* MoH2Cp2 adsorbed on Mo/Si-terminated tetragonal MoSi2(110): rev-vdW-DF2 (remark: this method missed its lab check) adsorption energy (negative if bound) -2.82 eV, formation energy (against Mo(s), CH4(g) and H2(g)) 8.97 eV
* amorphous indium-zinc oxide (1:5 In:Zn), O atom (of a hydroxyl; neighbours Zn at 1.98 Å (which has 3 O), Zn at 2.01 Å (5 O), Zn at 2.08 Å (4 O); H at 0.996 Å; 1.0 Å from the defect) at interstitial H (charge -1; as a hydroxyl; nearest metals Zn at 2.4 Å, Zn at 2.4 Å, Zn at 2.4 Å, Zn at 2.6 Å and Zn at 2.7 Å): r2SCAN (remark: such values missed their lab check; a learned potential made the glass; metals trap two of the electrons, and in HSE06 such forms are almost never as stable as charge +1; includes a lasting rearrangement of the glass) quadrupole coupling C_Q of ¹⁷O -4.08 MHz, field-gradient asymmetry η 0.68
* 4H-carborundum, C-site P paired with H in an interstitial position, on the quasi-cubic site of C, net spin 0 μB at charge +2 and 1 μB at charge +1, in a metastable form at charge +1: DD-r2SCAN (remark: one charge is never the lowest (negative U); it has rearranged away from the named sites; the pair isn't bound at some charges; such values missed their lab check) relaxation energy (charge +2, from the geometry of charge +1) 0.50 eV, Huang Rhys factor (charge +2, from the geometry of charge +1) 8.7, effective phonon energy (charge +2, along the +2/+1 configuration coordinate) 51 meV, effective phonon energy (charge +1, along the +2/+1 configuration coordinate) 53 meV, emission width at 0 K (hole capture at charge +1) 0.38 eV
* gaseous CuCl(thf), name: chloro(tetrahydrofuran)copper: binary-encounter-Bethe (BEB) theory on G0W0 levels//ωB97X-D3(BJ) (remark: not checked against measurements) total electron-impact ionization cross section at 70 eV 18.4 Å², total electron-impact ionization cross section at 100 eV 18.7 Å², total electron-impact ionization cross section at 200 eV 16.1 Å², total electron-impact ionization cross section at 500 eV 10.2 Å², total electron-impact ionization cross section at 1000 eV 6.46 Å²